Calculated properties

m-HfO$_2$, complex formed by the Cu interstitial and an Al substitutional on Hf, charge -1, spin 1/2, about C1 symmetry, nucleus: O with 4 Hf at 2.08 to 2.29 Å, 2.47 Å from the atom with the most spin | PBEsol on HSE06 geometries (remark: this charge is never the stable one) | isotropic ¹⁷O HFCC -33.3 MHz | axial component of the ¹⁷O hyperfine tensor, (A∥ − A$_{iso}$)/2 -8.67 MHz | oxygen-17 quadrupole coupling constant (QCC) -0.77 MHz | net spin within the atom's Voronoi cell 0.069 electrons
amorphous InGaZnO$_4$ with a surface OH density of 6.9 nm⁻², band of the bend of OH bonded to Ga and In (the higher in wavenumber of 2 such; one mode per cell) at the reacting site after the step O-H* + HfCl4 → O-HfCl3* + HCl, simulation cell of 1.2 nm² | rev-vdW-DF2 (remark: such values missed their lab check in r2SCAN+rVV10; one small patch, and a learned potential made the glass; the product may have lower forms) | ν̃_harm 1099 cm^-1
H interstitial near where Al$_2$O$_3$ meets the (0001) face of Al$_{0.25}$Ga$_{0.75}$N, interface 1: Ga-polar Al$_{0.25}$Ga$_{0.75}$N (0001) vs. amorphous Al$_2$O$_3$, site 5.1 Å inside the Al$_2$O$_3$, bonded to 1 O when charged +1, to 2 Al when charged -1, Fermi level at the Al$_{0.25}$Ga$_{0.75}$N valence-band top, with respect to H$_2$ molecules | HISS (remark: one site in one model; its depth differs with its charge; not checked against measurements) | ΔH$_f$ (q = -1) 4.21 eV
AlN(10$\bar{1}$0) passivated with one NH$_2$ group on every outermost Al and one H atom on every outermost N, band of the antisymmetric N-H stretch of NH2 bonded to Hf (2 modes per cell) at the reacting site before the step N-H* + N-Hf(NH2)3* → (N)2Hf(NH2)2* + NH3 (earlier: HfCl4 binds at N-H and loses Cl as HCl, then NH3 replaces the grafted group's Cl with NH2, releasing HCl (three times)), simulation cell of 0.9 nm² | PBEsol (remark: another conformer than in r2SCAN+rVV10) | intensity-weighted ⟨ν̃_harm⟩ 3502 cm^-1
substitutional gallium (Ga_Hf) near the interface in an amorphous HfO$_2$-on-InGaZn$_4$O$_7$ stack, both layers amorphous, a-HfO$_2$ side, 2.1 Å from interface 2, site with 8 O nearest neighbors | TASK (remark: one site in one model; involves a charge at which the stack's own anions bond to each other; the same calculation in HSE06 missed its lab check) | effective correlation energy U_eff at charge state +1 1.05 eV | effective correlation energy U_eff at charge state 0 -0.58 eV
Ge(110):H (1 H per top Ge), etch step (*Ge)(*GeH)2Ge• + NF3(g) → (*Ge)(*GeH)2GeF + NF2(g) (the dangling bond taking F from NF3), in-plane cell area of 1.36 nm² | r2SCAN+rVV10 (remark: its k-points omit Γ, so the gap may be too wide) | vacuum-referenced energy of the slab's lowest unoccupied state after reaction and desorption of any volatile product -3.05 eV
reaction Pt(CH3)2(Cp)* → Pt(CH3)2* + (Cp)* on Pt(111) | harmonic transition-state theory on r2SCAN+rVV10//rev-vdW-DF2 (remark: the same calculation in rev-vdW-DF2 missed its lab check on barriers) | lg(k$_{rev}$/s⁻¹) at 300 °C, site-normalised, unit coverages 4.4
first intermediate in the aqueous cleavage of the Ge-O bond of Ge(OH)3-OSiH3 (a cluster model of SiGe's oxide) by acid hydrolysis with H3O⁺, 2 further explicit waters, etchant at 1 mol/L, associative path; at this point: adduct | ωB97M-V/SMD//B3LYP-D4 | Wiberg index of the scissile Ge–O bond to the leaving group 0.67 | IAO charge on the central Ge atom 1.76 e | charge of the departing O atom in the intrinsic atomic orbital basis -1.00 e
Fe at the Σ5 symmetric tilt grain boundary on the (210) plane with [001] tilt axis in fcc Cu, solute concentration at the boundary of 1 atom/0.86 nm² | r2SCAN (remark: this method missed its lab check) | energy change on moving the solute from a substitutional site in bulk Cu to the most stable segregation site -0.09 eV
SiH3SiHSiH3 adsorbed on Co/Si-terminated CoSi(100) precovered with 0.6 iPr-dad per nm², 1.56 nm² cell, iPr-dad: 1,4-diisopropyl-1,4-diazabutadiene | rev-vdW-DF2 | minimum adsorbate–surface Si–Co distance 2.29 Å | shortest adsorbate-surface Si-Si bond length 2.67 Å | minimum adsorbate–surface H–Co distance 1.53 Å | r$_{max}$(Si–H), adsorbate-internal bonds 1.88 Å | maximum Si-Si bond length within the adsorbate 2.44 Å
reaction 1/2 Co2(CO)8(g) + 4 N2O(g) → Co(s) + 4 CO2(g) + 4 N2(g) | RPBE//rev-vdW-DF2 (remark: this method missed its lab check, putting depositions too far uphill) | electronic energy of reaction -11.16 eV | reaction free energy ΔG(T = 200 °C, p$_i$ = 1 bar for each gas) -13.48 eV | reaction free energy ΔG(T = 300 °C, p$_i$ = 1 bar for each gas) -13.93 eV | reaction free energy ΔG(T = 400 °C, p$_i$ = 1 bar for each gas) -14.39 eV
hydroxylated anatase TiO2(001), with 4.7 terminal OH per nm², Cl atom (bonded to Ti, and to Ti of the surface; accepting an H bond from O; one of 2 alike) of intact adsorbed TiCl4, coverage 0.78 per nm² | HSE06 ΔSCF on r2SCAN+rVV10 geometries (remark: not checked against measurements; the real surface's full reconstruction is left out; a bond of the surface opens) | Cl 2p3/2 core-level shift (CLS) from the line of Cl bound to Ti in gas-phase TiCl$_4$ -1.30 eV
β-Si$_3$N$_4$ (0001) slab with 6.0 surface NH$_2$ and 6.0 surface NH per square nanometer, etch step (*N)2(*NH)Si(NH2) + HF(g) + HF(g) → (*N)2(*NH)SiF + HF(g) + NH3(g) (HF replacing NH2, with a second HF as the proton's relay), cell area 1.50 nm² | transition-state theory on ωB97M-V//r2SCAN+rVV10 (remark: r2SCAN+rVV10 missed its lab check on barriers; a higher saddle may lie on the way; the saddle covers only a later part of the step) | log10 of the rate constant (s⁻¹) from the adsorbed state at 25 °C -6.8 | log10 of the rate constant (s⁻¹) from the adsorbed state at 250 °C 1.6 | log10 of the rate constant (s⁻¹) from the adsorbed state at 600 °C 6.1
gas-phase dissociation Sc(iPr)Cl2 → Sc(iPr)Cl + Cl | r2SCAN-D4//ωB97X-D3(BJ) (remark: not checked against measurements) | bond dissociation energy at 0 K 5.40 eV
amorphous Al$_2$O$_3$ on an amorphous InGaZnO$_4$ substrate, added N atom (bonded to 1 Ga at 1.87 Å, 1 Al at 1.98 Å and 2 In at 2.09 to 2.20 Å; 0.6 Å into the amorphous InGaZnO4 from the interface) at an O vacancy with 2 N in place of 2 O beside it (charge +2; 0.8 Å into the amorphous InGaZnO4 from the interface) in a stack | HSE06 (remark: one small model of the interface; includes a wider rearrangement of the stack) | nitrogen partial atomic charge (IAO scheme, ground state) -0.99 e
polar o-phase (Pca21) Hf$_{0.5}$Zr$_{0.5}$O$_2$ (001) film with 6 layers of metal ions and vacuum on both sides, c-axis polar, Hf and Zr planes alternating, (1×2) cell, 2 OH⁻ adsorbed at the positive polar face and 2 H⁺ at the negative polar face, 2 Ga substituted for Hf and 1 O vacancy in each 53 Å² cell, dopants in the first cation layer of the positive polar face | r2SCAN+rVV10 (remark: not checked against measurements) | mean change on doping in the bond vectors of cation layer 1, counted from the polarization's positive face 0.48 Å | mean change on doping in the bond vectors of cation layer 2, counted from the polarization's positive face 0.14 Å | mean change on doping in the bond vectors of cation layer 3, counted from the polarization's positive face 0.06 Å | mean change on doping in the bond vectors of cation layer 4, counted from the polarization's positive face 0.02 Å | mean change on doping in the bond vectors of cation layer 5, counted from the polarization's positive face 0.01 Å | mean change on doping in the bond vectors of cation layer 6, counted from the polarization's positive face 0.00 Å
pristine Al(111), Al atom (in C4H10AlO; bonded to O and C, and to 2 Al of the surface) of the adsorbed product of the step AlMe2(OiPr) → AlMe(OiPr)* + Me*, coverage = 0.91/nm2 | RPBE ΔSCF on r2SCAN+rVV10 geometries (remark: its lab check passed, but had no case like this; the product may have lower forms) | Al 2p3/2 BE (vs. E$_F$, one-point calibration to experiment) 73.00 eV | Al 2p3/2 binding energy shift relative to the substrate peak 0.35 eV
sinoite (Si$_2$N$_2$O), Mn substitutional on Si, -1 charge state, S = 2, near-C1 symmetry | DD-PBE0 on HSE06 geometries | summed spin population Σρ(Mn) 3.71 electrons | summed spin population Σρ(N) 0.13 electrons | summed spin population Σρ(O) 0.09 electrons | summed spin population Σρ(Si) 0.07 electrons
Ta$_4$N$_5$ [I4/m, no. 87], Ca substitutional on Ta, chemical potentials bounded by the elemental phases or spontaneous vacancy formation, competing compounds not considered | optB86b-vdW on r2SCAN geometries (remark: not checked against measurements) | dissolution energy of Ca from bulk Ca (Ta-rich) 0.62 eV | dissolution energy of Ca from bulk Ca (N-rich) -1.93 eV
monoclinic ZrO$_2$ [P2$_1$/c, no. 14], Ta substitutional on Zr, charge 0, spin 1/2, about C1 symmetry, nucleus: Zr with 7 O at 2.05 to 2.28 Å, 3.44 Å from the atom with the most spin | r2SCAN on HSE06 geometries (remark: hardly checked against measurements for such a metal; the isotropic part is numerically unsure by about 3 MHz; the isotropic part lacks core polarization; in a test radical the isotropic part was over 25% off the all-electron value) | isotropic hyperfine parameter a for zirconium-91 -10.7 MHz
SiH$_3$Cl* → SiH$_3$* + Cl* on NbSi$_2$(10$\bar{1}$2), Si-terminated, 7.8 CH$_3$ nm⁻² precoverage, A = 1.53 nm² | harmonic transition-state theory on r2SCAN+rVV10//rev-vdW-DF2 (remark: the same calculation in rev-vdW-DF2 missed its lab check on clean surfaces' barriers; the barrier may be too high, as the path starts above the reactants' lowest state; the surface itself rearranges; the layer rearranges into a higher form than its reference, and a lower one may exist; may include a further rebuilding of the surface; the barrier may be too low, as DFT didn't follow the whole path) | log10(s$_r$) at 300 °C, with s$_r$ the reactive sticking coefficient without blocking by the layer -9.0
amorphous mixed oxide of indium, gallium and zinc in the atomic proportions 1:3:2, O atom (bonded to 1 In and 2 Ga; 3.06 Å from the defect) at an O vacancy holding two H (charge 0; as two H on metals; the missing O was bonded to 1 Ga and 3 Zn; nearest metals Zn at 1.7 Å, Zn at 2.0 Å, Ga at 2.3 Å, Zn at 2.9 Å and Ga at 3.2 Å) | LAK on r2SCAN geometries (remark: such values missed their lab check; a learned potential made the glass) | ¹⁷O NMR quadrupolar coupling parameter C_Q 3.68 MHz
gaseous TaCl3(OH), name: trichloro(hydroxo)tantalum | G0W0@ωB97X-D3(BJ)//ωB97X-D3(BJ) (remark: not checked against measurements) | IE of occupied level 1, numbered from the top with degenerate levels merged 7.4 eV | IE of occupied level 2, numbered from the top with degenerate levels merged 11.7 eV | IE of occupied level 3, numbered from the top with degenerate levels merged 11.9 eV | IE of occupied level 4, numbered from the top with degenerate levels merged 12.0 eV | IE of occupied level 5, numbered from the top with degenerate levels merged 12.5 eV | IE of occupied level 6, numbered from the top with degenerate levels merged 12.8 eV
an extra W atom in fluorosilicate glass (SiOF) with 7% F, charge 0, mean over cells' lowest sites | r2SCAN+rVV10 on r2SCAN geometries (remark: not checked against measurements; the glass is a bond-switching model) | dissolution energy relative to bulk W 6.06 eV | E$_{sol}$ vs. isolated W atom -2.29 eV